* Ga2Al3As3Sb2 (space group Imm2): GGA-PBEsol atomic volume 25.2 Å^3/atom
* tetragonal ZrMoRu (space group I4mm), keeping the ZrTaRu lattice: HSE12s average DOS within approximately ±0.2 eV of the Fermi level 0.691 states/eV per atom, average Fermi velocity 3.788 10⁵ m/s
* monoclinic PtS<sub>2</sub>Cl<sub>2</sub> (space group C2/m), uniaxially strained by +1.6% along [010]: rVV10 atomic volume 21.4 Å^3/atom
* tetragonal K<sub>2</sub>CaCdSb<sub>2</sub> (space group P-4m2), uniaxially strained by -1.2% along [100]: r²SCAN atomic volume 34.5 Å^3/atom
* tetragonal Mg<sub>3</sub>ZnIn<sub>2</sub> (space group P4/mmm): r²SCAN ρλ product along [001] 8.711 10⁻¹⁶ Ω m²
* hexagonal KCdP (space group P6<sub>3</sub>/mmc): r²SCAN lattice parameter along the a axis 4.396 Å, lattice constant c 9.946 Å, calculated density 3.640 g/cm^3, mean distance to the closest neighbouring atom 2.877 Å
* CsLiHfBr4Cl2 (space group C2): r²SCAN lowest optical-branch frequency at the BZ center (negative for an imaginary mode) 23.89 cm^-1, mean high-frequency relative permittivity 2.756, orientationally averaged refractive index in the long-wavelength limit 1.660
* monoclinic BeCdHgS<sub>3</sub> (space group Cm): r²SCAN lowest optical-branch frequency at the BZ center (negative for an imaginary mode) 34.99 cm^-1, mean κ<sub>lat</sub> (T = 300 K) 2.385 W/m-K, orientation-averaged phonon thermal conductivity at room temperature for isotopically pure material 2.401 W/m-K
* Cu2ZrSe3 (space group C2/m): GGA-PBEsol calculated band gap 0.21 eV
* tetragonal WPd<sub>4</sub> (space group I4/m): GGA-PBEsol lowest optical-branch frequency at the BZ center (negative for an imaginary mode) 128.8 cm^-1
* hexagonal Nb<sub>2</sub>CSb (space group P6<sub>3</sub>/mmc), keeping the Hf<sub>2</sub>CSb lattice: HSE lowest optical-branch frequency at the BZ center (negative for an imaginary mode) 43.75 cm^-1
* pyrochlore-type indium pyrosilicate: MACE-MPA-0 (machine-learned potential) lowest optical-branch frequency at the BZ center (negative for an imaginary mode) 54.86 cm^-1